First-principles data

an O vacancy with 2 N in place of 2 O beside it near the interface of monoclinic HfO2(001) on amorphous SiO2, 0.2 Å into the monoclinic HfO2 from interface 1; HSE06 (remark: one site in one model; the defect moves or rebonds away from this site; includes a wider rearrangement of the stack; this method missed its lab check); ε(0/-2) − E_VBM (monoclinic HfO2) 4.78 eV